Q: What does r2SCAN give for substitutional Ge on the La site in rhombohedral LAO in R-3c?
A: The germanium Bader net charge at a total defect charge of +1 is 2.34 e and the germanium Bader net charge at a total defect charge of -1 is 1.32 e.